First-principles data

r2SCAN gives CoNiBe2 in P4/mmm a density of 6.58 g/cm³, an energy above competing phases of 6 meV/atom, a cohesive energy of 4.59 eV/atom and a states at Fermi level of 0.42 per eV per atom.
r2SCAN+U+rVV10 gives triclinic V2Te2O7F2 in P-1 a density of 5.09 g/cm³ and an energy above competing phases of 11 meV/atom.
LDA gives cubic Ba4As3 in I-43d a density of 5.65 g/cm³, an energy above competing phases of 37 meV/atom and a states at Fermi level of 1.20 per eV per atom.
r2SCAN predicts that NiAs-type platinum monobismuthide has a density of 14.58 g/cm³, an energy above competing phases of -54 meV/atom, a cohesive energy of 4.26 eV/atom and a states at Fermi level of 0.44 per eV per atom.
r2SCAN predicts that Zr6RuAl2 in P-62m has a density of 6.28 g/cm³, an energy above competing phases of 34 meV/atom, a cohesive energy of 5.68 eV/atom and a states at Fermi level of 1.05 per eV per atom.
r2SCAN predicts that trigonal Bi2Pb2Mg in P-3m1 has a density of 8.59 g/cm³, an energy above competing phases of 84 meV/atom, a cohesive energy of 2.41 eV/atom and a states at Fermi level of 0.30 per eV per atom.
r2SCAN predicts that triclinic Re2Mo4Mg5O24 in P-1 has a density of 3.11 g/cm³, an energy above competing phases of 53 meV/atom and a cohesive energy of 5.57 eV/atom.
r2SCAN+rVV10 predicts that trigonal Te3Se in P3_121 has a density of 5.87 g/cm³, an energy above competing phases of 24 meV/atom and a cohesive energy of 2.54 eV/atom.
r2SCAN gives orthorhombic Hf4Zn4Cd2Ba7O21 in Cmmm a density of 7.25 g/cm³ and a cohesive energy of 5.60 eV/atom.
r2SCAN+rVV10 predicts that rhombohedral Hg5Te4Se in R3m has a density of 7.88 g/cm³, an energy above competing phases of 14 meV/atom, a cohesive energy of 1.81 eV/atom and a states at Fermi level of 0.01 per eV per atom.
r2SCAN gives RuSi7 in R-3 a density of 3.87 g/cm³, an energy above competing phases of 198 meV/atom and a cohesive energy of 4.89 eV/atom.
r2SCAN+U gives cubic V3HfInRb2O12 in P2_13 a density of 4.33 g/cm³ and an energy above competing phases of -26 meV/atom.
r2SCAN+rVV10 predicts that hexagonal VMg3S4 in P6_3/mmc has a density of 3.07 g/cm³, an energy above competing phases of 20 meV/atom and a cohesive energy of 4.42 eV/atom.
r2SCAN predicts that hexagonal OsRe3Tm2 in P6_3/mmc has a density of 16.80 g/cm³, an energy above competing phases of -9 meV/atom and a states at Fermi level of 0.90 per eV per atom.
r2SCAN predicts that orthorhombic Au2BeSiSe4 in I222 has a density of 6.58 g/cm³ and a cohesive energy of 3.61 eV/atom.
r2SCAN+rVV10 predicts that Ho4SnTe3 in I4/mmm has a density of 8.42 g/cm³, an energy above competing phases of 0 meV/atom and a states at Fermi level of 0.37 per eV per atom.
As measured, In2Te3 (fcc, F-43m) has a density of 5.78 g/cm³. optB86b-vdW predicts that hexagonal In2Te3 (diindium tritelluride) in P6_3mc has a density of 6.59 g/cm³, an energy above competing phases of 26 meV/atom and a states at Fermi level of 0.35 per eV per atom.
r2SCAN predicts that cubic GaTaMn2 in Fm-3m has a density of 10.29 g/cm³, an energy above competing phases of 68 meV/atom, a cohesive energy of 4.46 eV/atom and a states at Fermi level of 0.68 per eV per atom.
r2SCAN predicts that W5Al3 in P-4m2 has a density of 13.47 g/cm³, a cohesive energy of 6.29 eV/atom and a states at Fermi level of 0.609 per eV per atom.
r2SCAN predicts that trigonal Sc3B3N in P-3m1 has a density of 3.74 g/cm³, a cohesive energy of 6.26 eV/atom and a states at Fermi level of 0.25 per eV per atom.
Experiment gives GaSe (phase not stated) a density of 5.03 g/cm³ (298 K). r2SCAN+rVV10 predicts that hexagonal GaSe (gallium(II) selenide) in P-6m2 has a density of 5.04 g/cm³, an energy above competing phases of -90 meV/atom and a cohesive energy of 3.54 eV/atom.
r2SCAN predicts that triclinic Na4TeO5 in P-1 has a density of 4.10 g/cm³, an energy above competing phases of -80 meV/atom and a cohesive energy of 3.78 eV/atom.
As measured, SiS (phase not stated) has a density of 1.853 g/cm³ (288 K). r2SCAN+D4 predicts that orthorhombic SiS (silicon monosulfide) in Cmc2_1 has a density of 2.24 g/cm³ and an energy above competing phases of 76 meV/atom.
r2SCAN+rVV10 predicts that rhombohedral Ag3Rb11O5 in R-3m has a density of 4.67 g/cm³, an energy above competing phases of 39 meV/atom, a cohesive energy of 2.58 eV/atom and a states at Fermi level of 0.09 per eV per atom.